r2SCAN+rVV10 predicts that Ba8SiGe3O16 (space group Pm) has a ΔH_mix relative to Ba2SiO4 (Pnma) and Ba2GeO4 (Pnma) of 1.859 meV atom⁻¹.